Calculated properties

At the MGGAC level, SrPbHgO₂ICl (Cm, monoclinic) shows a calculated smallest direct gap of 3.502 eV.
At the DD-r²SCANH level, SbNO (Cc, monoclinic) ((001) biaxial strain, ε = -0.5%) shows a calculated smallest direct gap of 4.108 eV.
At the LAK level, LiVTe₂ (P6₃/mmc, hexagonal) shows a calculated smallest direct gap of 0.438 eV.
At the r²SCAN level, Sn2Ge3S2Se3 (R3m) (-2.25% uniaxial strain along [0001]) shows a calculated smallest direct gap of 0.397 eV.